[HSE06-D3(BJ)//r²SCAN+rVV10 with a CCSD(T) cluster correction] α-quartz SiO2(0001) carrying 9.7 F per nm², etch step (*O)2SiF2 + Cl(g) → (*O)SiClF2 + *O• (Cl• breaking the Si-O back bond, from the Si side), 1.44 nm² cell (remark: this method missed its lab check on barriers; semilocal DFT tends to lower or remove radicals' barriers): intrinsic activation energy (relative to the adsorbed reactant) = 2.04 eV, energy barrier for the back reaction = 0.42 eV, Ea,overall (largest rise from any state to a later one) = 2.04 eV